Computed values

Q: What does PBEsol give for SrYO₄ (strontium yttrium oxide) in C2/m?
A: The mean distance from Y to its 4 nearest neighbours is 2.206 Å.

Task: estimate the r2SCAN result for Zn₂YIn₃Ge₂N₈ in C2.
Answer: mean distance from Y to its 4 nearest neighbours 2.215 Å and mean distance from In to its 4 nearest neighbours 2.151 Å